{"compound": "columbite-type NiNb2O6", "method": "r2SCAN+U", "density [g/cm³]": 5.61, "energy above competing phases [meV/atom]": -41}
{"compound": "Mn7PdN2", "space_group": "P4/mmm", "method": "r2SCAN meta-GGA", "density [g/cm³]": 6.84, "energy above competing phases [meV/atom]": 6, "cohesive energy [eV/atom]": 4.05, "states at Fermi level [per eV per atom]": 0.39}
{"compound": "tetragonal Sr2HoNbO6", "space_group": "I4/m", "method": "r2SCAN meta-GGA", "density [g/cm³]": 6.26, "energy above competing phases [meV/atom]": 15}
{"compound": "monoclinic Li3CuV4O12", "space_group": "C2", "method": "r2SCAN+rVV10", "density [g/cm³]": 3.38, "energy above competing phases [meV/atom]": 19, "cohesive energy [eV/atom]": 5.54}
{"compound": "hexagonal Ti4MoC5", "space_group": "P63/mmc", "method": "r2SCAN meta-GGA", "density [g/cm³]": 5.71, "energy above competing phases [meV/atom]": 0, "cohesive energy [eV/atom]": 7.09, "states at Fermi level [per eV per atom]": 0.09}
{"compound": "hexagonal NdFe4Co", "space_group": "P-6m2", "method": "r2SCAN meta-GGA", "density [g/cm³]": 7.73, "energy above competing phases [meV/atom]": 110, "states at Fermi level [per eV per atom]": 0.61}
{"compound": "rhombohedral KIn2Se2", "space_group": "R-3m", "method": "r2SCAN+rVV10", "density [g/cm³]": 4.41, "cohesive energy [eV/atom]": 3.06, "states at Fermi level [per eV per atom]": 0.364}
{"compound": "TiMoRe2", "space_group": "Fm-3m", "method": "r2SCAN meta-GGA", "density [g/cm³]": 14.24, "energy above competing phases [meV/atom]": -30, "cohesive energy [eV/atom]": 6.61, "states at Fermi level [per eV per atom]": 0.32}
{"compound": "Cu2SiTeSe2", "space_group": "Imm2", "method": "r2SCAN meta-GGA", "density [g/cm³]": 5.44, "energy above competing phases [meV/atom]": 25, "cohesive energy [eV/atom]": 3.57}
{"compound": "orthorhombic Zr3Mn4Ge4", "space_group": "Immm", "method": "r2SCAN meta-GGA", "density [g/cm³]": 7.10, "energy above competing phases [meV/atom]": 42, "cohesive energy [eV/atom]": 4.71, "states at Fermi level [per eV per atom]": 0.46}
{"compound": "cubic ZrRu3B", "space_group": "Pm-3m", "method": "r2SCAN meta-GGA", "density [g/cm³]": 9.74, "energy above competing phases [meV/atom]": 8, "cohesive energy [eV/atom]": 6.65, "states at Fermi level [per eV per atom]": 0.42}
{"compound": "Sc3SeS2", "space_group": "P-3m1", "system": "no spin", "method": "r2SCAN meta-GGA", "density [g/cm³]": 4.15, "states at Fermi level [per eV per atom]": 0.525}